r2SCAN shifted to the HSE06 gap gives KHS<sub>2</sub>O<sub>7</sub> in P2<sub>1</sub>/c a refractive index at 589 nm (along b) of 1.54, a refractive index at 589 nm (at 31° from c) of 1.54 and a refractive index at 589 nm (at 49° from a) of 1.57.
r2SCAN+rVV10 shifted to the HSE06 gap gives Tl<sub>5</sub>LaSe<sub>4</sub> in C2/m a refractive index at 589 nm (at 5° from a) of 3.81, a refractive index at 589 nm (along b) of 3.93 and a refractive index at 589 nm (nearly perpendicular to the ab plane) of 4.09.
r2SCAN shifted to the HSE06 gap gives Ca2ZnMoO6 in P21/c a refractive index at 589 nm (at 11° from c) of 2.32, a refractive index at 589 nm (at 46° from a) of 2.34 and a refractive index at 589 nm (along b) of 2.35.
r2SCAN+rVV10 shifted to the HSE06 gap gives K<sub>3</sub>LaP<sub>2</sub>S<sub>8</sub> in P2<sub>1</sub>/c a refractive index at 589 nm (along b) of 2.14, a refractive index at 589 nm (at 27° from c) of 2.16 and a refractive index at 589 nm (at 26° from a) of 2.17.
r2SCAN+rVV10 shifted to the HSE06 gap predicts that Ba<sub>2</sub>SrSnSe<sub>4</sub> in P2/m has a refractive index at 589 nm (at 7° from a) of 2.78, a refractive index at 589 nm (nearly perpendicular to the ab plane) of 2.81 and a refractive index at 589 nm (along b) of 2.84.
r2SCAN shifted to the HSE06 gap gives La<sub>2</sub>Bi<sub>7</sub>O<sub>14</sub> in P1 a refractive index at 589 nm (nearly perpendicular to the bc plane) of 1.96, a refractive index at 589 nm (at 50° from c) of 2.21 and a refractive index at 589 nm (at 33° from b) of 2.34.
r2SCAN shifted to the HSE06 gap+SOC predicts that Fr<sub>3</sub>ICl<sub>2</sub> in P-3m1 has a refractive index at 589 nm (across c) of 1.70 and a refractive index at 589 nm (along c) of 1.71.
r2SCAN+rVV10 shifted to the HSE06 gap gives C<sub>4</sub>H<sub>9</sub>NO in P2<sub>1</sub>/c a refractive index at 589 nm (nearly perpendicular to the bc plane) of 1.54, a refractive index at 589 nm (along b) of 1.55 and a refractive index at 589 nm (at 3° from c) of 1.65.
r2SCAN shifted to the HSE06 gap+SOC gives YAt<sub>2</sub>Br in C2/m a refractive index at 589 nm (at 42° from c) of 2.21, a refractive index at 589 nm (along b) of 2.25 and a refractive index at 589 nm (at 23° from a) of 2.38.
r2SCAN shifted to the HSE06 gap predicts that NaGdOSe in I-4m2 has a refractive index at 589 nm (across c) of 2.26 and a refractive index at 589 nm (along c) of 2.22.
r2SCAN shifted to the HSE06 gap gives AcWO<sub>4</sub>Br in C2/m a refractive index at 589 nm (along b) of 1.83, a refractive index at 589 nm (nearly perpendicular to the ab plane) of 1.91 and a refractive index at 589 nm (at 5° from a) of 1.94.
r2SCAN+U+rVV10 shifted to the HSE06 gap gives KMnSbI6 in P312 a refractive index at 589 nm (across c) of 2.55 and a refractive index at 589 nm (along c) of 2.42.
r2SCAN shifted to the HSE06 gap predicts that U2SiO8·2H2O in Fddd has a refractive index at 589 nm (along a) of 1.87, a refractive index at 589 nm (along b) of 1.80 and a refractive index at 589 nm (along c) of 1.71.
r2SCAN+rVV10 shifted to the HSE06 gap predicts that LaBiS<sub>3</sub> in P2<sub>1</sub>/m has a refractive index at 589 nm (at 6° from a) of 3.37, a refractive index at 589 nm (nearly perpendicular to the ab plane) of 3.49 and a refractive index at 589 nm (along b) of 3.52.
r2SCAN+U+rVV10 shifted to the HSE06 gap predicts that FrTlMnCl<sub>4</sub> in P2<sub>1</sub>/m has a refractive index at 589 nm (along b) of 1.83, a refractive index at 589 nm (at 44° from a) of 1.86 and a refractive index at 589 nm (at 20° from c) of 1.88.
r2SCAN shifted to the HSE06 gap+SOC gives BiTaO4 in Cm a refractive index at 589 nm (at 11° from c) of 2.20, a refractive index at 589 nm (along b) of 2.24 and a refractive index at 589 nm (at 16° from a) of 2.27.